| Crystal | Space group | Method | Remark | Result |
|---|---|---|---|---|
| MgO7V3 | Pnma, orthorhombic | r²SCAN+U | the magnetic order is undecided | largest atom-resolved magnetic moment 0.72 Bohr magnetons; saturation magnetization 0.00 T; FM stabilisation energy against the most favourable competing order 0.0 meV per magnetic atom |
| O8PW2 | P212121, orthorhombic | r2SCAN meta-GGA | - | calculated energy band gap 0.00 eV |